* BaSI (space group C2/m), (010) surface, 9.5 Å film: DFT (PBEsol) specific surface energy 0.29 J m⁻²
* VMo (space group Fd-3m), (111) surface, 10.5 Å film: r2SCAN meta-GGA density of electronic states g(E) within roughly 0.2 eV on either side of the Fermi level 0.972 states/eV per atom